## Ge2 Mo1 Zr2 (P4/mbm, tetragonal)
PET-OMAD-S (machine-learned potential) results
bulk modulus K: 155 GPa

## molybdenum tetraboride (MoB4) (Immm, orthorhombic)
HSE results
bulk modulus K: 300 GPa

## Al1 Mg2 Y3 (P-3m1, trigonal)
GGA-PBEsol results
bulk modulus K: 52 GPa

## Ag3 Ga2 Ni3 (Pmmm, orthorhombic)
GGA-PBEsol results
bulk modulus K: 153 GPa

## Al1 Ni2 Ta2 (P4/mbm, tetragonal)
MACE-MPA-0 (machine-learned potential) results
bulk modulus K: 190 GPa

## Cd4STe3 (P3m1)
Stillinger-Weber (force field) results
bulk modulus K: 47 GPa

## P4 Ti1 (Cmmm, orthorhombic)
rVV10 results
bulk modulus K: 96 GPa

## C3 Cr2 Ti2 (C2/m, monoclinic)
SevenNet-l3i5 (machine-learned potential) results
bulk modulus K: 183 GPa

## TaCoSi (R-3m)
HSE results
bulk modulus K: 200 GPa

## Cs3 Cu2 I1 (P4/mmm, tetragonal), on the lattice of Cs3Au2I
r²SCAN results
bulk modulus K: 11 GPa

## Cu3 Ti1 (Pm-3m, cubic)
MACE-MPA-0 (machine-learned potential) results
bulk modulus K: 112 GPa

## Ge3 S1 Te2 (Cm, monoclinic)
PET-OMat-S (machine-learned potential) results
bulk modulus K: 29 GPa

## Al2 Ga1 Ge1 Ir1 Sc3 Sn1 (Ima2, orthorhombic)
PET-OMat-S (machine-learned potential) results
bulk modulus K: 92 GPa

## Ag2 Be1 Pb1 Te4 (Ama2, orthorhombic)
PET-MAD-S 1.6 (machine-learned potential) results
bulk modulus K: 41 GPa

## C12H24N2Te2 (P-1, triclinic)
rVV10 results
bulk modulus K: 11 GPa

## Hf2 Sn1 (P6_3/mmc, hexagonal)
SevenNet-0 (machine-learned potential) results
bulk modulus K: 111 GPa

## As4 Ga7 P1 Sb2 (R3m, rhombohedral)
PET-MAD-S 1.6 (machine-learned potential) results
bulk modulus K: 60 GPa

## Al1 Cl1 S1 (P2_1/m, monoclinic)
PBEsol+D3 results
bulk modulus K: 23 GPa

## Al2 Ba2 O5 (P4/mmm, tetragonal), at 20 GPa
r²SCAN results
bulk modulus K: 222 GPa

## Hg1 I2 Pb2 S2 (C2/m, monoclinic)
rev-vdW-DF2 results
bulk modulus K: 23 GPa

## Co1 Ni4 Pt3 (C2/m, monoclinic)
EAM (force field) results
bulk modulus K: 200 GPa

## C4 Si1 Ti2 W1 (P3m1, trigonal)
GGA-PBEsol results
bulk modulus K: 201 GPa

## Fe4 Pd3 (I4/mmm, tetragonal)
EAM (force field) results
bulk modulus K: 154 GPa

## Fe5 Ni4 Pt4 (I4/m, tetragonal)
EAM (force field) results
bulk modulus K: 183 GPa

## ordered Mg0.5Cd0.5Te (P4/mmm, tetragonal)
HISS results
bulk modulus K: 54 GPa

## Fr2 I3 K1 (P-3m1, trigonal), P3m1 order with 33% unlike pairs
PET-MAD-S 1.6+D3(BJ) (machine-learned potential) results
bulk modulus K: 10 GPa

## Nb4Ru3PtSi8 (I-42m)
PET-OMat-S (machine-learned potential) results
bulk modulus K: 158 GPa

## Cr1 Pd2 Rh1 (P4/mmm, tetragonal)
PET-OMat-S (machine-learned potential) results
bulk modulus K: 160 GPa

## TiNb5Ga2C2 (Amm2), on the lattice of Zr5TiGa2C2
MACE-MPA-0 (machine-learned potential) results
bulk modulus K: 54 GPa

## ordered In0.25Al0.75As0.25Sb0.75 (Pmm2, orthorhombic)
r²SCAN results
bulk modulus K: 56 GPa

## PtTi (P213), on the lattice of PtAl
r²SCAN results
bulk modulus K: 292 GPa

## Ge3 Ni1 Pt2 Ti3 (P3m1, trigonal)
GGA-PBEsol results
bulk modulus K: 163 GPa